First-principles data

A 2D form of Ga<sub>2</sub>TeSe [#160] (thickness 1 layer) was studied in DFT-r2SCAN (remark: doubtful), where its EA equals 3.6 eV.
A 2D form of Mo<sub>2</sub>SSe<sub>3</sub> [#10] (layer count 2) was studied in HSE06@PBE, where its EA equals 3.9 eV.
Within DFT-r2SCAN, the (10-10) facet of wurtzite GaAs [#186] (thickness t = 10.5 Å) is found to have an EA of 3.8 eV. Experimentally, GaAs (F-43m) has an electron affinity of 4.07 eV (p-type).
Within DFT-PBE, the (100) surface of InGaSTe [Pmn21] (8.2 Å film) is found to have an EA of 4.9 eV.
Within HSE06@PBE, the (11-20) surface of CdZnSSe [P3m1] (6.1 Å film) is found to have an EA of 3.7 eV.
Within optB88-vdW, Te<sub>Se</sub><sup>×</sup> in a sheet of SbInSeTe<sub>2</sub> (cell size N<sub>atoms</sub> = 35) (remark: doubtful) is found to have an EA of 4.4 eV.
The (100) surface of Sr2HfTiO6 [I4/m] (5.7 Å film) was studied in DFT-PBE, where its EA equals 1.8 eV.
The (10-10) facet of GaAl<sub>2</sub>Li<sub>3</sub>O<sub>6</sub> [#157] (thickness t = 4.6 Å) was studied in PW91, where its EA equals 3.9 eV.
The (110) facet of ZnMgTe<sub>2</sub> [#26] (thickness t = 7.8 Å) was studied in DFT (LDA), where its EA equals 3.8 eV.
The (11-20) facet of InB<sub>3</sub>P<sub>2</sub>Sb<sub>2</sub> [#160] (thickness t = 7.4 Å) was studied in DFT-r2SCAN, where its EA equals 4.4 eV.
Within vdW-DF-cx, the (100) facet of SiGe [#51] (5.9 Å thick hydrogen-passivated film) is found to have an EA of 3.1 eV.
Within HSE06@PBE, a 2D form of Mo<sub>2</sub>WS<sub>6</sub> [#8] (thickness 1 layer) is found to have an EA of 3.6 eV.
A 2D form of WSeS [#164] (thickness 1 layer) was studied in HSE06@PBE (remark: doubtful), where its EA equals 2.9 eV.
The (001) facet of Hf<sub>2</sub>N<sub>2</sub>O [#15] (thickness t = 4.8 Å) was studied in DFT-r2SCAN, where its EA equals 1.9 eV.
The (010) facet of TiGeO<sub>4</sub> [#65] (thickness t = 12.9 Å) was studied in DFT-r2SCAN, where its EA equals 6.3 eV.
The (100) facet of Ga<sub>3</sub>PSb<sub>2</sub> [#119] (thickness t = 4.2 Å) was studied in r²SCAN+D3(BJ), where its EA equals 4.1 eV.